orthorhombic La$_{5}$BiSe$_{4}$ in Immm was studied in r2SCAN+rVV10, where its unscreened Drude plasma frequency ħω_p equals 4.20 eV, its minimum unscreened plasma energy over polarizations equals 3.38 eV, its energy of the lowest-lying plasmon equals 11.02 eV, its solar-weighted absorptance of an optically thick sample equals 54 %, its fraction of daylight transmitted by a 10-nm-thick film equals 62 % and its width of the hyperbolic frequency range equals 0.00 eV. hexagonal ordered ScSe$_{0.25}$S$_{0.75}$ in P6$_{3}$/mmc was studied in DFT (r2SCAN), where its unscreened Drude plasma frequency ħω_p equals 2.92 eV, its minimum unscreened plasma energy over polarizations equals 2.16 eV, its energy of the lowest-lying plasmon equals 2.72 eV, its spectral width of the transmission window above the plasmon equals 0.00 eV, its −Re(ε)/Im(ε) at a wavelength of 633 nm equals 2.1 and its solar-weighted absorptance of an optically thick sample equals 35 %.